Computed values

PBEsol+SOC predicts that Pb₃Sn in I4̄2d (remark: doubtful: the cell and its end members may not have kept one structure) has a mixing energy relative to Sn and Pb in the I41/amd structure of 18.52 meV/atom.